DFT results

[r²SCAN+rVV10 with HSE06 band edges] Pm-3m SrTiO3(110) on Fm-3m Mg2Si(111): valence band offset (SrTiO3 relative to Mg2Si) = -3.16 eV, conduction band offset (SrTiO3 relative to Mg2Si) = -0.367 eV
[r²SCAN+rVV10 with HSE06 band edges] Fm-3m LiH(100) on I4/mmm Ba2SnO4(001): valence band offset (LiH relative to Ba2SnO4) = 1.47 eV, conduction band offset (LiH relative to Ba2SnO4) = 1.01 eV
[r²SCAN+rVV10 with HSE06 band edges] manganese titanate (10-14) (R-3) with an yttrium orthoaluminate (100) (Pnma) overlayer: valence band offset (YAlO3 relative to MnTiO3) = -1.79 eV, conduction band offset (YAlO3 relative to MnTiO3) = 2.21 eV
[r²SCAN+rVV10 with HSE06 band edges] boron nitride/molybdenum ditelluride van der Waals heterostructure: conduction band offset (BN relative to MoTe2) = 2.61 eV